DFT-r2SCAN predicts that an isolated O impurity in Sc4Ta2C5 (P2/m) has an enthalpy of solution of O substituting for C of -7.48 eV, a ΔH_sol(O on C site) at saturation of -0.63 eV and a relaxation volume of O on the C site of -3.4 Å3.